Computed values

| compound | space group | method | electron mass (along b) [m_e] | electron mass (at 2° from [101]) [m_e] |
|---|---|---|---|---|
| Cs₂YPuSe₄ | P2/m | r2SCAN+rVV10 | 3.6 | 49 |